{"formula": "α-cristobalite SiO2(101) slab terminated by 2.4 Me3SiO and 2.4 OH groups per nm² of surface", "case": "C atom (in a molecule with no bond to the surface; bonded to 3 H and C) of intact adsorbed EtOH, adsorption density 0.61 nm⁻²", "xc": "r²SCAN ΔSCF on r²SCAN+rVV10 geometries", "remark": "not checked against measurements; one of several forms of this termination", "core-level C 1s binding-energy shift (relative to C bonded to 3 H and C in gaseous EtOH) [eV]": -0.90, "initial-state part of the C 1s shift (relative to C bonded to 3 H and C in gaseous EtOH) [eV]": 0.08, "final-state (screening) part of the C 1s shift (relative to C bonded to 3 H and C in gaseous EtOH) [eV]": -0.98}